First-principles data

Al1 Ni1 Rh1 Y2 [Imm2, orthorhombic] was studied in r²SCAN, where its CIE 1976 lightness equals 76, its a* equals 3, its CIELAB b* (+ yellow, − blue) equals 0.00 and its CIELAB chroma equals 3.

Within r²SCAN, Cu4ZnAl3 [Pmma] is found to have a CIE 1976 lightness of 87, an a* of -1, a CIELAB b* (+ yellow, − blue) of -2 and a CIELAB chroma of 2.

Ta4Nb2C5 [C2/m] was studied in r²SCAN, where its CIE 1976 lightness equals 81, its a* equals -1, its CIELAB b* (+ yellow, − blue) equals 6 and its CIELAB chroma equals 6.

Au1 Ca4 Pd3 [Pmm2, orthorhombic] was studied in r²SCAN, where its CIE 1976 lightness equals 79, its a* equals 1, its CIELAB b* (+ yellow, − blue) equals 8 and its CIELAB chroma equals 8.